DFT results

Si_C defect near the polar-face SiO₂/4H-SiC interface, 3.0 Å into the 4H-SiC from interface 2, the C face, (000-1), of 4H-SiC against SiO2, at a site bonded to 4 Si, Fermi level at the VBM of 4H-SiC, against Si and graphite | HSE06 (remark: one site in one model; includes a wider rearrangement of the stack; not checked against measurements) | formation energy of the defect with charge q = +2: 2.99 eV
cyclic surface species [CH(SiI)CHCHCHCH] on the Si termination of NiSi₂(111) | rev-vdW-DF2 (remark: this method missed its lab check) | energy of formation from HI(g), SiH₄(g), CH₄(g) and H₂(g): 3.87 eV
W(CH₃)₃ adsorbed on the W (110) facet | r²SCAN+rVV10//rev-vdW-DF2 (remark: the same calculation in rev-vdW-DF2 missed its lab check) | formation energy relative to W(s), CH₄(g) and H₂(g): 1.41 eV
Cl-for-O substitution in amorphous Ga-Zn oxide with 1 Ga to every 2 Zn, O site originally coordinated by Ga (1.89 Å) and three Zn (1.96, 2.01, 2.02 Å), E_F at the CBM, referenced to ½Cl₂ and ½O₂ | HISS (remark: a learned potential made the glass; not checked against measurements; one site in one model) | formation energy at charge +1: 2.19 eV